The In_{Ga} defect (site 1 of 4) in Ga6P5Sb in Cm, No. 8 (1 in 18) was studied in DFT-r2SCAN, where its ΔE_sub equals 0.27 eV. Y substituting for Ba (8-fold site) in Ba2Sc2O5 in P4/mmm (1 in 8) was studied in DD-r2SCANH, where its theoretical largest gap near EF equals 2.935 eV and its theoretical occupied-unoccupied gap equals 0.000 eV. Within r2SCAN+SOC, the Ga_{Cu} defect (site 1 of 2) in Cu2ZnGeTe4 in I-4, No. 82 (1 in 10) (remark: doubtful: it includes the strain energy of another functional's geometry) is found to have a ΔE_sub of 0.61 eV. Within DFT-r2SCAN, the Cs2AgCl(001) surface in Cmcm, No. 63 (14.6 Å film) is found to have a mean nearest-neighbor separation of 3.291 Å, a vertical distance between the film's topmost and bottommost nuclei of 12.79 Å and a shortest interatomic contact of 2.879 Å.